* MgW$_2$Ir$_3$ in P4/mmm: r²SCAN ε′(633 nm) 6.7, absorptive part ε$_2$ of the complex permittivity for 633 nm light 27
* RuPd$_4$Pt$_5$ in P4/mmm: r²SCAN absolute value of the spin moment μ$_S$ at the Pd site (SOC included) 0.00 μB, absolute value of the spin moment μ$_S$ at the Pt site (SOC included) 0.00 μB
* RbLiCaBr$_4$ in P2$_1$/m: r2SCAN+rVV10 Li quadrupolar coupling constant C$_Q$ (absolute value) 0.028 MHz, highest Li NQR frequency 0.015 MHz, principal EFG component V$_{zz}$ at the Ca site -1.93 ×10²¹ V/m², EFG asymmetry parameter η at the Ca site 0.99, Ca quadrupolar coupling constant C$_Q$ (absolute value) 1.90 MHz, highest Ca NQR frequency 0.364 MHz
* K$_4$ZrTe$_4$ in P4$_2$/nmc: r2SCAN+rVV10 average QTAIM atomic volume of K 24.4 Å³, average QTAIM atomic volume of Zr 17.2 Å³, average QTAIM atomic volume of Te 64.0 Å³